1. CoMn2TiO6 in R3, Mg substituting for Mn (site 1 of 2), 1 in 8: r2SCAN ΔE_sub -1.02 eV
2. Sc₃Ir₂CoSn₃ in P6̄2m, neutral Sc-site vacancy (VSc), 27-atom simulation cell: r2SCAN mean radial displacement of the defect's first coordination shell (positive outward) -0.034 Å, maximum change in position of a host atom 0.224 Å
3. Sc₂Ni₆B in Fm3̄m, Ga dopant on a B site (GaB), 1/4 substitution: PET-OMat-S (machine-learned potential) ΔE_sub 1.45 eV
4. ordered Ta₀.₅Nb₀.₅W in Fm3̄m, (110) face, 4.5-Å-thick slab: MS1 (remark: doubtful: it includes the strain energy of another functional's geometry) surface formation energy 3.00 J m-2
5. TaNiB in Cmcm, (001) face, 9.1-Å-thick slab: r2SCAN mean NN distance 2.111 Å, vertical distance between the film's topmost and bottommost nuclei 7.577 Å, shortest nearest-neighbor distance 1.768 Å
6. Y₂Mo₂O₇ pyrochlore, Cr dopant on a Mo site (CrMo), 1/8 substitution: r2SCAN length of lattice vector a 10.23 Å, avg. dopant–NN distance (6 neighbors) 2.000 Å, change in cell volume per atom -0.993 %
7. As3PTe6 in Cm: vdW-DF3-opt1 formation energy from the elements 0.03 eV atom⁻¹
8. LiLuSe₂ in R3̄m: PBEsol volume per atom 21.3 Å³/atom
9. Ca2RhIr3Sn4 in C222, As substituting for Sn (site 2 of 3), 1 in 12: BEEF-vdW density of states within about 0.4 eV of the Fermi energy 0.506 states/eV per atom
10. Ta₄AlGe in I422, (100) face, 9.4-Å-thick slab: PBEsol workfunction 3.90 eV
11. RhNi3 in Pm-3m, (111) surface, 6.2 Å film: rVV10 workfunction 5.24 eV
12. TiIrCo4 in F-43m, Rh substituting for Co, 1 in 16: PET-OMat-S (machine-learned potential) ΔE_sub 0.43 eV